According to r2SCAN+rVV10//rev-vdW-DF2, the reaction Ir(acac)3* → Ir(acac)2* + acac* on Ir(211) precovered with 5.5 H per nm² (1.82 nm² cell, acac: acetylacetonate) (remark: the same calculation in rev-vdW-DF2 missed its lab check on clean surfaces' barriers; any barrier to entering the layer is left out; DFT didn't follow the whole path) has an energy of the transition state relative to the gas-phase reactant of -1.45 eV.

At the r2SCAN+rVV10//rev-vdW-DF2 level, the reaction Mo(CH2CHCH2)Cp(CO)2* → Mo(CH2CHCH2)(CO)2* + (Cp)* on Mo(321) precovered with 1.8 (Cp) per nm² (1.67 nm² cell) (remark: the same calculation in rev-vdW-DF2 missed its lab check on clean surfaces' barriers; the barrier may be far too high, as the path may not begin at the reactant's lowest pose; a lower path, on which other bonds change too, may exist; only an estimate, as no saddle converged) shows an energy of the transition state relative to the gas-phase reactant of -0.65 eV.

According to r2SCAN+rVV10//rev-vdW-DF2, the reaction Al(CH3CH(CH2)CH3)3* → Al(CH3CH(CH2)CH3)2* + CH3CH(CH2)CH3* on Al/Ni-terminated NiAl(110) precovered with 1.8 CH3CH(CH2)CH3 per nm² (1.64 nm² cell) (remark: the same calculation in rev-vdW-DF2 missed its lab check on clean surfaces' barriers) has an energy of the transition state relative to the gas-phase reactant of -1.35 eV.

According to rev-vdW-DF2, N2H4* → 2 NH2* on F-precovered Ru(0001) (11.8 F/nm²) (1.02 nm² cell) (remark: this method missed its lab check on clean surfaces' barriers; any barrier to entering the layer is left out) has an energy of the transition state relative to the gas-phase reactant of -1.49 eV.

At the optB88-vdW//rev-vdW-DF2 level, the surface reaction WOCl4_ad → WOCl3_ad + Cl_ad on Si-terminated WSi2(112) (tetragonal phase) in the presence of 7.2 coadsorbed H per nm² (1.24 nm² cell) (remark: the same calculation in rev-vdW-DF2 missed its lab check on clean surfaces' barriers; the layer rearranges into a higher form than its reference, and a lower one may exist; any barrier to entering the layer is left out; DFT didn't follow the whole path) shows an energy of the transition state relative to the gas-phase reactant of -0.86 eV.

According to optB88-vdW//rev-vdW-DF2, the dissociation of adsorbed NbF5 into adsorbed NbF4 and F on the H-covered, Si-terminated NbSi2(10-12) surface (9.8 H nm⁻²) (1.53 nm² cell) (remark: the same calculation in rev-vdW-DF2 missed its lab check on clean surfaces' barriers; the layer rearranges into a higher form than its reference, and a lower one may exist) has an energy of the transition state relative to the gas-phase reactant of -0.20 eV.

According to r2SCAN+rVV10//rev-vdW-DF2, the dissociation of adsorbed CH3CH2I into adsorbed C2H5 and I on F-precovered Rh(111) (9.9 F atoms per nm²) (1.01 nm² cell) (remark: the same calculation in rev-vdW-DF2 missed its lab check on clean surfaces' barriers; any barrier to entering the layer is left out; the slab's lower magnetic state isn't used) has an energy of the transition state relative to the gas-phase reactant of -1.42 eV.

At the RPBE//rev-vdW-DF2 level, Co(CO)4* → Co(CO)3* + CO* on Cl-precovered, Si-terminated CoSi2(111) (8.1 Cl/nm²) (1.12 nm² cell) (remark: the surface itself rearranges) shows an energy of the transition state relative to the gas-phase reactant of 1.56 eV.

According to r2SCAN+rVV10//rev-vdW-DF2, the reaction Cu(hfac)(cod)* → Cu(cyclo[CH2CH2CHCHCH2CHCHCH])(hfac)* + H* on Al-terminated θ-CuAl2(001) precovered with 13.7 H per nm² (1.83 nm² cell, cod: 1,5-cyclooctadiene, hfac: hexafluoroacetylacetonate) (remark: the same calculation in rev-vdW-DF2 missed its lab check on clean surfaces' barriers; the surface itself rearranges; the layer rearranges into a higher form than its reference, and a lower one may exist; may include a further rebuilding of the surface; any barrier to entering the layer is left out) has an energy of the transition state relative to the gas-phase reactant of -1.38 eV.

According to r2SCAN+rVV10//rev-vdW-DF2, the dissociation of adsorbed SiH2Cl2 into adsorbed SiHCl2 and H on the F-covered, Si-terminated Mo3Si(110) surface (14.8 F nm⁻²) (1.35 nm² cell) (remark: the same calculation in rev-vdW-DF2 missed its lab check on clean surfaces' barriers; the layer has a lower arrangement that the search missed; the surface itself rearranges; counts from the reactant's rearranged layer; may include a further rebuilding of the surface) has an energy of the transition state relative to the gas-phase reactant of 1.00 eV.

At the optB88-vdW//rev-vdW-DF2 level, the reaction Si2H6* → SiH3SiH2* + H* on Ru/Si-terminated CsCl-type RuSi(110) precovered with 2.1 tmm per nm² (0.97 nm² cell, tmm: trimethylenemethane) (remark: the same calculation in rev-vdW-DF2 missed its lab check on clean surfaces' barriers) shows an energy of the transition state relative to the gas-phase reactant of -1.92 eV and an energy of the transition state less that on the clean surface, both relative to the gas of 0.09 eV.

At the RPBE//rev-vdW-DF2 level, the surface reaction TiF4* → TiF3* + F* on aluminum-terminated Al3Ti(110) precovered with 7.1 CH3/nm² (1.4 nm² cell) (remark: the layer has a lower arrangement that the search missed; counts from the reactant's rearranged layer; the top may be too high, as its layer is in a higher form than the reactant's; the search may have missed a lower arrangement of the layer; the layer is metastable) shows an energy of the transition state relative to the gas-phase reactant of 1.55 eV and an energy of the transition state less that on the clean surface, both relative to the gas of 1.85 eV.

According to rev-vdW-DF2, the reaction Ni(CH2CHCH2)(Cp)* → Ni(Cp)* + CH2CHCH2* on Ni/Si-terminated NiSi(111) precovered with 2.6 N(CH3)2 per nm² (1.16 nm² cell) (remark: this method missed its lab check on clean surfaces' barriers; the barrier may be too high, as the path starts above the reactants' lowest state; the layer rearranges into a higher form than its reference, and a lower one may exist; any barrier to entering the layer is left out) has an energy of the transition state relative to the gas-phase reactant of -0.31 eV.

At the RPBE//rev-vdW-DF2 level, the reaction HI* → H* + I* on Al-terminated γ-TiAl(110) precovered with 7.3 I per nm² (1.37 nm² cell) (remark: the layer has a lower arrangement that the search missed; the surface itself rearranges; counts from the reactant's rearranged layer; the search may have missed a lower arrangement of the layer; may include a further rebuilding of the surface) shows an energy of the transition state relative to the gas-phase reactant of 0.95 eV.

At the rev-vdW-DF2 level, SiH3Cl(ads) → SiH2Cl(ads) + H(ads) on C54 TiSi2(111) (Si termination, CH3 precoverage 10.3 nm⁻²) (1.36 nm² cell) (remark: this method missed its lab check on clean surfaces' barriers; the layer has a lower arrangement that the search missed; the surface itself rearranges; counts from the reactant's rearranged layer; the top may be too high, as its layer is in a higher form than the reactant's; may include a further rebuilding of the surface; the barrier may be too low, as DFT didn't follow the whole path) shows an energy of the transition state relative to the gas-phase reactant of 1.61 eV.

At the r2SCAN+rVV10//rev-vdW-DF2 level, dissociation of adsorbed Si2H6 into SiH3SiH2* and H* on Si-terminated MoSi2(112) (tetragonal phase) bearing 9.7 CO per nm² (1.24 nm² cell) (remark: the same calculation in rev-vdW-DF2 missed its lab check on clean surfaces' barriers; the layer has a lower arrangement that the search missed; the surface itself rearranges; the layer rearranges into a higher form than its reference, and a lower one may exist; may include a further rebuilding of the surface; a lower path may have been missed; any barrier to entering the layer is left out; the top lies below the separated reactants or products) shows an energy of the transition state relative to the gas-phase reactant of -0.04 eV.

According to RPBE//rev-vdW-DF2, the reaction AlH3(N(CH3)3)* → AlH3* + N(CH3)3* on Al-terminated RuAl(100) precovered with 2.5 Me-amd per nm² (1.61 nm² cell, Me-amd: N,N'-dimethylacetamidinate) (remark: any barrier to entering the layer is left out; only an estimate, as no saddle converged; the top lies below the separated reactants or products) has an energy of the transition state relative to the gas-phase reactant of 0.07 eV.

At the RPBE//rev-vdW-DF2 level, the reaction Al(CH3)2Cl* → Al(CH3)Cl* + CH3* on Al/Co-terminated CoAl(110) precovered with 6.6 CO per nm² (0.91 nm² cell) (remark: the saddle has no imaginary mode on a rigid slab; the layer rearranges into a higher form than its reference, and a lower one may exist) shows an energy of the transition state relative to the gas-phase reactant of 1.07 eV.